Computed values

Calculations on the reaction AsH3(g) → AsH2* + H* (dissociative adsorption; AsH2 goes to the Si adatom and H to the Si rest atom) at an adatom and the nearest rest atom (bare Si and bare Si) on clean Si(111)-2×2 with adatoms (1.54 nm² cell) with rev-vdW-DF2//r2SCAN+rVV10 (remark: not checked against measurements) yield an adsorption energy of the reactant before it reacts (negative values mean binding) of -0.23 eV and an energy of the product relative to the separated reactants of -1.89 eV.